Calculated properties

| formula | space group | functional | Bader volume averaged over Li sites [Å^3] | Bader volume averaged over Cu sites [Å^3] | Bader volume averaged over W sites [Å^3] | Bader volume averaged over O sites [Å^3] |
|---|---|---|---|---|---|---|
| Li2CuW2O8 | P-1, triclinic | r²SCAN+U | 3.0 | 9.3 | 8.9 | 13.2 |